La2YLuO6 (space group #14), neutral Y-on-Lu antisite defect, pure-element reservoirs, 40-atom supercell by SCAN+rVV10 (remark: doubtful: it includes the strain energy of another functional's geometry) → formation energy -0.05 eV
Nb3WMo4 (space group #123), neutral Nb vacancy (site 1 of 2), pure-element reservoirs, 32-atom supercell by DFT-PBEsol → formation energy 4.82 eV
InAl5N4P2 (space group Cm), neutral Al vacancy (site 1 of 5), 36-atom cell, from the pure elements by optB88-vdW (remark: doubtful: it includes the strain energy of another functional's geometry) → formation energy 0.54 eV
Pt3NiCuAl7 (space group #38), neutral Al vacancy (site 2 of 5), pure-element reservoirs, 24-atom supercell by PET-OMat-S (machine-learned potential) → formation energy 2.14 eV
TiVC (space group #119), neutral C vacancy (next to 4 Ti and 2 V), pure-element reservoirs, 30-atom supercell by MS1 (remark: doubtful: it includes the strain energy of another functional's geometry) → formation energy 2.11 eV
TiRuZn (space group #107), neutral Zn-on-Ru antisite defect, pure-element reservoirs, 27-atom supercell by BLYP (remark: doubtful: it includes the strain energy of another functional's geometry) → formation energy 1.62 eV
In4N3P (space group P3m1), neutral N vacancy (site 2 of 3), 32-atom cell, from the pure elements by hybrid DFT (HSE06) (remark: doubtful: it includes the strain energy of another functional's geometry) → formation energy 1.50 eV
Au4Ag7 (space group #187), neutral Au-on-Ag antisite defect (11-fold site), Au-rich environment, 33 atoms per supercell by DFT-PBEsol → formation energy 0.03 eV
Zr2TiGeO8 (space group #12), neutral Zr vacancy, pure-element reservoirs, 36-atom supercell by MACE-MPA-0+D3(BJ) (machine-learned potential) → formation energy 15.17 eV
Hf2IrAl3 (space group R-3m), neutral Hf-on-Al antisite, 24-atom cell, from the pure elements by DFT (r2SCAN) → formation energy 1.51 eV
Mn3Se4Te2 (space group P3m1), neutral Mn vacancy (site 2 of 3), 36-atom cell, from the pure elements by r2SCAN+rVV10 (remark: doubtful: it includes the strain energy of another functional's geometry) → formation energy 4.17 eV
ScSi2TaO8 (space group I-4), neutral Si vacancy (site 1 of 2), 48-atom cell, from the pure elements by DFT (r2SCAN) → formation energy 14.09 eV
HgZn7S8 (space group Cm), neutral Zn vacancy (site 4 of 7), 32-atom cell, from the pure elements by DFT-PBEsol → formation energy 4.02 eV
Sc3Ni7P4 (space group C2/m), neutral Sc vacancy (16-fold site), 28-atom cell, from the pure elements by DFT-PBEsol → formation energy 4.12 eV
SrCo3B2 (space group #191), neutral Co vacancy, pure-element reservoirs, 36-atom supercell by hybrid DFT (HSE06) (remark: doubtful: it includes the strain energy of another functional's geometry) → formation energy 2.08 eV
CuAsO4 (space group #15), neutral O vacancy (site 1 of 2), pure-element reservoirs, 36-atom supercell by hybrid DFT (HSE06) → formation energy 2.02 eV